amorphous phase of InGaZnO4 (3 K/ps quench), O atom (bonded to 1 In, 2 Ga and 1 Zn at 1.87 to 2.28 Å), non-defective cell, melt-quench realization 8 / r²SCAN with semicore states (remark: such values missed their lab check; a learned potential made the glass) / ¹⁷O C_Q: 4.57 MHz